{"formula": "decomposition of SiCH3* into CH3* and Si* over Co/Si-terminated CoSi(100)", "xc": "r²SCAN+rVV10//rev-vdW-DF2", "remark": "not checked against measurements; the slab's lower magnetic state isn't used", "reaction energy with each species adsorbed separately [eV]": 0.23}
{"formula": "IrF6(a) + SiI3(a) → IrF5(a) + SiFI3(a) step at the silicon-terminated (011) plane of IrSi (indexed with b < a < c)", "xc": "RPBE//rev-vdW-DF2", "remark": "this method puts whole depositions too far uphill", "reaction energy with each species adsorbed separately [eV]": -0.71}
{"formula": "amorphous Al2O3 surface with an OH density of 7.2 nm⁻²", "case": "reaction OH* + benzotriazole → C6H4N3* + H2O, lateral cell area: 1.11 nm²", "xc": "rev-vdW-DF2//r²SCAN+rVV10", "remark": "not checked against measurements; one patch of a glass that a learned potential made; other bonds change too; the slab has a lower form", "adsorbed-product state energy with respect to the isolated reactants [eV]": -0.81, "ΔE_rxn (separated reactants → separated products) [eV]": -0.01, "ΔE_des (gaseous product) [eV]": 0.79}
{"formula": "carbon-doped oxide (SiCOH) with one CH3 for every three Si (amorphous Si30C10O55H30 model)", "case": "reaction Si-O + HCl → Si-Cl + H-O of one molecule with one Si-O bond, single typical site: bond length 1.62 Å, Si under attack with 4 O neighbors, departing O with 2 Si neighbors and a bond angle of 137°", "xc": "r²SCAN+rVV10", "remark": "this method missed its lab check on reaction energies; the glass is a bond-switching model", "reaction energy ΔE referenced to the isolated molecule and the bare glass, negative if favorable [eV]": 1.07}
{"formula": "α-cristobalite SiO2(101) with 4.9 single silanols per nm²", "case": "etch step (*O)2SnF2 + HF(g) + H2O(g) → (*O)SnF3···*OH + H2O(g) (HF adding across the Sn-O back bond, with H2O as the proton's relay; once the site has reacted with 1 HF; Sn in place of the reacting Si atom; the site also has a dative bond to *OH), 1.63 nm² cell", "xc": "rev-vdW-DF2//r²SCAN+rVV10", "remark": "not checked against measurements", "ΔE (separated reactants → separated products) [eV]": -0.72}
{"formula": "decomposition of surface-bound Mo(cyclo-CCHCHCHCH)(CH2CHCH2)(CO)2 to adsorbed Mo(CH2CHCH2)(CO)2 and adsorbed cyclo-CCHCHCHCH on molybdenum (110)", "xc": "rev-vdW-DF2", "remark": "this method puts whole depositions too far uphill", "reaction energy with each species adsorbed separately [eV]": -0.18}
{"formula": "the reaction cyclo[CH2CHCHCHCHCH]* → C6H6* + H* on Cu(111)", "xc": "rev-vdW-DF2", "remark": "not checked against measurements", "reaction energy with each species adsorbed separately [eV]": -0.51}
{"formula": "hydroxylated monoclinic ZrO2(-111) facet bearing 4.5 bridging OH groups per square nanometer", "case": "reaction O-H* + RuCpEt(CO)2 → O-Ru(C5H5)(CO)2* + C2H6 (RuCpEt(CO)2 = dicarbonyl(cyclopentadienyl)(ethyl)ruthenium), lateral cell area: 1.33 nm²", "xc": "HSE06-D3(BJ)//r²SCAN+rVV10", "remark": "not checked against measurements", "adsorbed-product state energy with respect to the isolated reactants [eV]": -1.27, "ΔE_rxn (separated reactants → separated products) [eV]": -0.92, "ΔE_des (gaseous product) [eV]": 0.35}
{"formula": "the reaction CHNH2* → CNH2* + H* on Si-terminated tetragonal WSi2(112)", "xc": "RPBE//rev-vdW-DF2", "remark": "not checked against measurements; the surface itself rearranges", "reaction energy with each species adsorbed separately [eV]": -0.12}
{"formula": "surface reaction CH4_ads → CH3_ads + H_ads on NiSi(111), Ni/Si termination", "xc": "RPBE//rev-vdW-DF2", "remark": "not checked against measurements", "reaction energy with each species adsorbed separately [eV]": -0.73}
{"formula": "reaction Ni(iPr-amd)* → Ni(CH3CH(CH3)NC(CH3)NC(CH3)CH3)* + H* on Ni-terminated δ-Ni2Si(100) (axes b < a < c)", "case": "iPr-amd: N,N'-diisopropylacetamidinate", "xc": "r²SCAN+rVV10//rev-vdW-DF2", "remark": "this method puts whole depositions too far uphill", "reaction energy with each species adsorbed separately [eV]": 0.09}
{"formula": "elementary step cyclo[CH2CH2CH2CHCHCH]* → 1,3-CHD* + H* over Ru(10-11)", "case": "chd: 1,3-cyclohexadiene", "xc": "RPBE//rev-vdW-DF2", "remark": "not checked against measurements", "reaction energy with each species adsorbed separately [eV]": -0.32}
{"formula": "formation of surface-bound cyclopentadiene and H* from cyclo[CH2CH2CHCHCH]* on RhAl(110) terminated by both aluminum and rhodium", "xc": "optB88-vdW//rev-vdW-DF2", "remark": "not checked against measurements", "reaction energy with each species adsorbed separately [eV]": -0.28}
{"formula": "bare rutile TiO2(110)", "case": "etch step HBr(g) → Br (on 1 Ti) + H (on 1 O) (HBr splitting its H-Br bond, starting over Ti and O), 1.15 nm² cell", "xc": "r²SCAN+rVV10", "remark": "not checked against measurements; sensitive to the slab's thickness", "energy change from the separated reactants to the product [eV]": -1.60}
{"formula": "amorphous Si3N4 with 4.3 NH2 and 4.3 NH per nm²", "case": "reaction N-H* + HfCp(NMe2)3 → N-Hf(C5H5)(NMe2)2* + HNMe2 (HfCp(NMe2)3 = (cyclopentadienyl)tris(dimethylamido)hafnium) at a full inhibitor layer of methanesulfonic acid (bound by MeSO3H + NH2* → CH3SO3* + NH3; 3.4 per nm²), 1.16 nm² cell", "xc": "r²SCAN+rVV10", "remark": "not checked against measurements; a spectator ligand has slipped on or left its metal; its edge-sharing tetrahedra may be unusually reactive; one patch of a glass that a learned potential made; the slab has a lower form", "adsorbed-product state energy with respect to the isolated reactants [eV]": 1.57, "ΔE_rxn (separated reactants → separated products) [eV]": 1.69}
{"formula": "surface reaction CHNH_ads → CH_ads + NH_ads at the Al/Co-terminated (110) surface of CoAl", "xc": "optB88-vdW//rev-vdW-DF2", "remark": "not checked against measurements", "reaction energy with each species adsorbed separately [eV]": -0.27}